PET-OMat-S (machine-learned potential) gives hexagonal Nb$_3$Co$_2$Mg$_3$ in P$\bar{6}$2m a c$_{44}$ of 62.90 GPa, a Poisson's ratio (Voigt–Reuss–Hill average) of 0.298, a polycrystalline longitudinal sound velocity of 5.797 km/s, a polycrystalline transverse sound velocity of 3.111 km/s and a Debye temperature Θ$_D$ from the average sound velocity of 404.1 K.
MACE-MPA-0 (machine-learned potential) predicts that trigonal BaBiPO$_6$ in P312 has a c$_{44}$ of 27.74 GPa, a Poisson's ratio (Voigt–Reuss–Hill average) of 0.319, a polycrystalline longitudinal sound velocity of 4.741 km/s, a polycrystalline transverse sound velocity of 2.442 km/s and a Debye temperature Θ$_D$ from the average sound velocity of 327.5 K.